Calculated properties

With PET-OMat-S (machine-learned potential), we obtain for a neutral Ru-on-Nb antisite in NbRuFePt (space group Pmmm) (32-atom cell, from the pure elements) an E_f of 1.78 eV. With HSE, we obtain for a neutral gallium-on-cobalt antisite defect (Ga_Co) in RuCoGaSi (space group F-43m) (32-atom supercell, referenced to the pure elements) (remark: doubtful: it includes the strain energy of another functional's geometry) an E_f of 3.20 eV. With GGA-PBEsol, we obtain for a neutral Se vacancy (3-fold site) in Ga2Se3 (space group I41md) (40-atom cell, Ga-rich) an E_f of 1.03 eV. Calculations on a neutral zirconium-on-aluminum antisite defect (Zr_Al) in Zr5AlSb3 (space group P6_3/mcm) (36-atom supercell, referenced to the pure elements) with GGA-PBEsol yield an E_f of 2.40 eV. Calculations on a neutral gold vacancy defect (Vac_Au) in NbAuAl (space group I4mm) (27-atom supercell, referenced to the pure elements) with r²SCAN+SOC yield an E_f of 1.14 eV. Calculations on a neutral nitrogen vacancy defect (Vac_N) (site 2 of 3) in Ti5NbC3N3 (space group P3m1) (48-atom supercell, referenced to the pure elements) with r²SCAN (remark: doubtful) yield an E_f of 2.12 eV. With HSE, we obtain for neutral hydrogen in an interstitial position (H_i) in MnAuO3 (space group P2_1/m) (30-atom supercell, referenced to the pure elements) (remark: not the ground state; doubtful: it includes the strain energy of another functional's geometry) an E_f of -0.42 eV. Calculations on a neutral zirconium vacancy defect (Vac_Zr) (3-fold site) in Zr3C2S (space group P6_3/mmc) (48-atom supercell, referenced to the pure elements) with revTPSS (remark: doubtful: it includes the strain energy of another functional's geometry) yield an E_f of 5.29 eV. Calculations on a neutral barium vacancy defect (Vac_Ba) in BaSr2S3 (space group P-3m1) (24-atom supercell, referenced to the pure elements) with SCAN+rVV10 (remark: doubtful: it includes the strain energy of another functional's geometry) yield an E_f of 8.11 eV. With GGA-PBEsol, we obtain for a neutral magnesium vacancy defect (Vac_Mg) in Mg3Y3IrAgCu (space group P3) (27-atom supercell, referenced to the pure elements) an E_f of 1.52 eV. With WC, we obtain for a neutral nitrogen vacancy defect (Vac_N) (site 4 of 6) in Ga4N3As (space group Pm) (32-atom supercell, referenced to the pure elements) (remark: doubtful: it includes the strain energy of another functional's geometry) an E_f of 3.11 eV. Calculations on a neutral platinum vacancy defect (Vac_Pt) (next to 1 Nb and 11 Pt) in NbPt7 (space group C2/m) (supercell of 32 atoms, under platinum-rich conditions) with MACE-MPA-0 (machine-learned potential) yield an E_f of 1.54 eV.